Computed values

| crystal | symmetry | method | remark | result |
|---|---|---|---|---|
| Cu4CdZnGe2O8 | P2/c | DFT-HSE06 | - | calculated band gap with spin-orbit coupling 1.80 eV |
| CuBiF8 | C2/m | HSE06+D3 | - | calculated band gap with spin-orbit coupling 2.82 eV; density 5.14 g/cm³; energy above competing phases 103 meV/atom |
| Ti7Ge16WO48 | P1 | DFT-HSE06 | - | calculated band gap with spin-orbit coupling 1.58 eV; density 4.36 g/cm³; energy above competing phases 46 meV/atom |
| Pr11Bi2V6O28(AsO4)5 | C2 | DFT-HSE06 | 4f levels left out | calculated band gap with spin-orbit coupling 3.48 eV |